DFT results

Formula, Space group, Theory, Remark, Result
orthorhombic CrZrTaC3, Imm2, SevenNet-0 (machine-learned potential), -, arithmetic mean of the Voigt and Reuss shear moduli 118.3 GPa; VRH-averaged elastic modulus E 306.1 GPa; Poisson's ratio (Hill) 0.293; longitudinal sound velocity v_l (polycrystalline) 6.741 km s⁻¹; polycrystalline shear wave velocity 3.646 km s⁻¹; elastic-constant Debye temperature T_D 541.5 K
orthorhombic Mg4SSe2Te, Aem2, PET-OMat-S (machine-learned potential), -, arithmetic mean of the Voigt and Reuss shear moduli 16.04 GPa; VRH-averaged elastic modulus E 42.89 GPa; ω_max(Γ) of the simulation cell 315.6 cm⁻¹; energy per atom referenced to the I-42m atomic arrangement 5.193 meV/atom; Poisson's ratio (Hill) 0.337; longitudinal sound velocity v_l (polycrystalline) 4.571 km s⁻¹
Pd3Co3Ni, I4mm, MACE-MPA-0 (machine-learned potential), -, arithmetic mean of the Voigt and Reuss shear moduli 79.11 GPa; VRH-averaged elastic modulus E 207.3 GPa; Poisson's ratio (Hill) 0.310; longitudinal sound velocity v_l (polycrystalline) 5.326 km s⁻¹; polycrystalline shear wave velocity 2.795 km s⁻¹; elastic-constant Debye temperature T_D 395.8 K
tetragonal CdGeS2, P4/mmm, PET-OMat-S (machine-learned potential), -, arithmetic mean of the Voigt and Reuss shear moduli 35.28 GPa; VRH-averaged elastic modulus E 90.07 GPa; C11 113.6 GPa; C12 56.86 GPa; C13 33.14 GPa; C33 130.8 GPa
LN-type ZnSnO3, -, SevenNet-0 (machine-learned potential), -, arithmetic mean of the Voigt and Reuss shear moduli 64.99 GPa; VRH-averaged elastic modulus E 172.8 GPa; C11 281.4 GPa; C12 144.5 GPa; C13 116.3 GPa; C33 223.7 GPa
tetragonal PtPd2Au, P4/mmm, EAM (force field), -, arithmetic mean of the Voigt and Reuss shear moduli 47.97 GPa; VRH-averaged elastic modulus E 133.5 GPa; C11 308.3 GPa; C12 149.5 GPa; C13 180.4 GPa; C33 225.6 GPa
trigonal MgBi2O6, P-31m, vdW-DF2, -, arithmetic mean of the Voigt and Reuss shear moduli 39.87 GPa; VRH-averaged elastic modulus E 104.0 GPa; C11 172.6 GPa; C12 89.53 GPa; C13 54.12 GPa; C33 102.3 GPa
cubic Cr2AuSe4, Fd-3m, PET-OMat-S (machine-learned potential), -, arithmetic mean of the Voigt and Reuss shear moduli 25.77 GPa; VRH-averaged elastic modulus E 68.82 GPa; C11 99.23 GPa; C12 54.90 GPa; C44 28.50 GPa; Poisson's ratio (Hill) 0.335
trigonal CoAu2Sn2, P3m1, PET-OMat-S (machine-learned potential), doubtful: it relaxed to a cell whose proportions differ from the given one's by over 8%, arithmetic mean of the Voigt and Reuss shear moduli 16.71 GPa; VRH-averaged elastic modulus E 46.39 GPa; C11 127.4 GPa; C12 84.63 GPa; C13 70.08 GPa; C33 58.73 GPa
orthorhombic Hg2SiTe4, Aem2, PET-MAD-S 1.6 (machine-learned potential), -, arithmetic mean of the Voigt and Reuss shear moduli 12.96 GPa; VRH-averaged elastic modulus E 33.68 GPa; ω_max(Γ) of the simulation cell 338.2 cm⁻¹; energy per atom referenced to the I-4 atomic arrangement 57.01 meV/atom; Poisson's ratio (Hill) 0.299; longitudinal sound velocity v_l (polycrystalline) 2.592 km s⁻¹
tetragonal FeCo2Ni, I-4m2, MEAM (force field), -, arithmetic mean of the Voigt and Reuss shear moduli 81.02 GPa; VRH-averaged elastic modulus E 215.0 GPa; C11 276.8 GPa; C12 184.2 GPa; C13 164.8 GPa; C33 280.9 GPa
rhombohedral CoCu6, R-3, EAM (force field), -, arithmetic mean of the Voigt and Reuss shear moduli 52.12 GPa; VRH-averaged elastic modulus E 138.3 GPa; C11 224.5 GPa; C12 97.69 GPa; C13 78.79 GPa; C33 241.5 GPa
Cu2GaScO4, P-3m1, DFT-PBEsol, -, arithmetic mean of the Voigt and Reuss shear moduli 50.21 GPa; VRH-averaged elastic modulus E 135.8 GPa; C11 215.6 GPa; C12 80.59 GPa; C13 109.0 GPa
GeSbSe, C2/m, PET-MAD-S 1.6+D3(BJ) (machine-learned potential), -, arithmetic mean of the Voigt and Reuss shear moduli 13.43 GPa; VRH-averaged elastic modulus E 33.79 GPa; Poisson's ratio (Hill) 0.258
monoclinic Mg6O5Se, C2/m, MACE-MPA-0 (machine-learned potential), -, arithmetic mean of the Voigt and Reuss shear moduli 61.55 GPa; VRH-averaged elastic modulus E 156.1 GPa; Poisson's ratio (Hill) 0.268; longitudinal sound velocity v_l (polycrystalline) 7.262 km s⁻¹; polycrystalline shear wave velocity 4.087 km s⁻¹; elastic-constant Debye temperature T_D 600.7 K
tetragonal ZrTiNi2Si2, P-4m2, DFT-PBEsol, -, arithmetic mean of the Voigt and Reuss shear moduli 92.58 GPa; VRH-averaged elastic modulus E 233.7 GPa; C11 292.1 GPa; C12 97.05 GPa; C13 102.3 GPa